Calculated properties

Crystal, Symmetry, System, Functional, Electron effective mass m* [m0]
ordered Ba0.5Ca0.5TiO3, "P4/mmm, tetragonal", +1.5% biaxial strain in the (001) plane, PBE, 0.58
ZrO2, "P42/nmc, tetragonal", -, LDA, 0.71
GeTiO4, "P-421m, tetragonal", +0.8% biaxial strain in the (001) plane, PBE, 1.45
Al5InWO12, P1, -, PBEsol, 2.82